First-principles data

- amorphous SiO2 with 4.1 OH per nm², dicarbonyl(methylcyclopentadienyl)(nitrosyl)molybdenum adsorbed on a full inhibitor layer of acetic acid (bound by AcOH + OH* → C2H3O2* + H2O; 3.4 per nm²), 1.45 nm² cell: transition-state theory on ωB97M-V//r2SCAN+rVV10 (remark: not checked against measurements; one patch of a glass that a learned potential made; the slab has a lower form; with estimated vibrations) Arrhenius activation energy for molecular desorption (250 °C) 0.69 eV, log10(k_des/s⁻¹) for molecular desorption at 150 °C 9.7, log10(k_des/s⁻¹) for molecular desorption at 250 °C 11.3, log10(k_des/s⁻¹) for molecular desorption at 350 °C 12.3